- corundum-type gallium oxide, chromium substituting for gallium, charge-neutral, N↑ − N↓ = 3: r²SCAN off-center displacement of Cr 0.09 Å